SnRu₅Ti₄(110) surface [P4/mmm], film thickness 8.7 Å; vdW-DF-cx (remark: doubtful: it includes the strain energy of another functional's geometry); surface energy: 2.60 J/m2
CuAl2O4 [I41/amd], Mg substituting for Cu, 1 in 4; DFT (PBEsol); density of states within about 0.4 eV of the Fermi level: 0.379 states/eV per atom; spin polarisation near the Fermi level: -74.50 %; net spin moment of the cell: 3 μB; largest spin moment on one atom: 0.633 μB
Cs₃GeF₇ [P4/mbm], antimony substituting for germanium (SbGe), 1/4 substitution; HISS; computed gap between filled and empty levels: 2.165 eV; net spin moment of the cell: 1 μB; largest spin moment on one atom: 0.248 μB
In8Sn3 [C2/m], (110) surface, 8.7 Å film; HISS; computed band gap: 0.00 eV
AlGaIn₄As₆ [Pm], neutral interstitial hydrogen (Hᵢ), relative to the pure elements, supercell of 24 atoms; r²SCAN+D4 (remark: doubtful: it includes the strain energy of another functional's geometry); defect formation energy: 1.38 eV
AlY₂LaO₆ [R3]; DFT (PBEsol); elastic constant C33: 231.7 GPa; elastic constant C44: 53.45 GPa; highest zone-centre vibration of the computed cell: 669.2 cm⁻¹; Poisson's ratio (Hill average): 0.303; longitudinal speed of sound in a polycrystal: 6.449 km/s; transverse speed of sound in a polycrystal: 3.429 km/s
Zn₃MgTe₄(11-20) surface [P3m1], film thickness 10.8 Å; r2SCAN meta-GGA; ionization energy: 5.64 eV
Sc₄P₃Te [P6₃/mmc]; r²SCAN+SOC; density of states within about 0.4 eV of the Fermi level: 0.269 states/eV per atom
Al₄Au₈CaSr₃ [Imm2]; r2SCAN meta-GGA; volume: 23.1 Å³/atom
Sc₅S₆(010) surface [C2/m], film thickness 16.3 Å; PET-OMat-S (machine-learned potential); surface energy: 1.39 J/m2
GaV₃C₂ [P6₃/mmc], neutral vanadium vacancy (Vac_V) (6-fold site), relative to the pure elements, supercell of 48 atoms; optB86b-vdW (remark: doubtful: it includes the strain energy of another functional's geometry); defect formation energy: 5.09 eV
LiCl, slab model of the (110) surface, around 12 angstroms thick, outermost lithium swapped out for sodium; N12-SX; electron affinity: 1.68 eV
Hf₂S₃Se [P-3m1]; optB86b-vdW (remark: doubtful: it includes the strain energy of another functional's geometry); energy of formation: -1.64 eV/atom
SnMnS₄ [P2/m], two-dimensional (2D) nanosheet, 3 monolayers; rVV10; work function: 6.22 eV
AgZnGaS3 [Cm]; HSE06 hybrid DFT; computed smallest direct gap: 1.931 eV
SrCaMnO4 [I4mm], neutral Ca-on-Mn antisite, 28-atom cell; r²SCAN+rVV10; net spin moment of the cell: 1 μB; largest spin moment on one atom: 2.490 μB